Computed values

Task: estimate the r2SCAN+rVV10 result for a dopant–vacancy pair (Mn on Ti, vacancy on O) at the 180° domain wall parallel to (100) in tetragonal PbTiO3 (a and b held at SrTiO3 values, defect charge 0, coordinates (0.5, 0.5, 0.5) and (0.5, 0.5, 0) referred to the paraelectric parent cell, one complex in 65 Å² of wall, propagation under a planar-wall constraint) (remark: not checked against measurements).
Answer: energy barrier for moving the defect-free domain wall over the same wall area 0.317 eV